Calculated properties

* orthorhombic Ti$_{3}$Nb$_{2}$Ge$_{4}$ (titanium niobium germanide) [Pnma, no. 62]: r²SCAN cell volume per atom 16 Å3/atom